First-principles data

Compound & Symmetry & Case & Method & Remark & Result \\
\hline
ScCaPO & Pmma, no. 51 & - & MACE-MPA-0+D3(BJ) (machine-learned potential) & - & energy of formation -2.3 eV per atom \\
Pt-Au-Zn compound Pt$_{3}$AuZn$_{4}$ & P4/mmm, no. 123 & - & PET-MAD-S 1.6 (machine-learned potential) & - & bulk modulus 150 GPa \\
Hf2IrCu & Fm-3m & - & DFT-PBEsol & - & density of states within about 0.2 eV of the Fermi level 0.679 states/eV per atom; mean Fermi velocity 4.182 10⁵ m/s \\
Ag-Ir compound AgIr$_{7}$ & P4/mmm, no. 123 & - & DFT-PBEsol & - & lowest optical phonon at the zone centre (negative if imaginary) 52.70 cm⁻¹ \\
CdGaAlSe3Te & P1 & - & DFT-PBEsol & - & energy of formation -0.6 eV per atom \\
NiAs-type CuSn & - & +1% (0001) biaxial strain & DFT-PBEsol & - & density of states within about 0.2 eV of the Fermi level 0.330 states/eV per atom; mean Fermi velocity 11.64 10⁵ m/s; energy relative to the unstrained cell 2.148 meV/atom; mean in-plane stress, positive in tension 1.754 GPa \\
rubidium cesium zinc phosphide RbCsZn$_{2}$P$_{2}$ & P-3m1, no. 164 & - & DFT-PBEsol & doubtful & static permittivity 13 \\
Mg-Ru-Al compound MgRuAl & Pmmm, no. 47 & - & HISS & - & calculated band gap 0.0 eV \\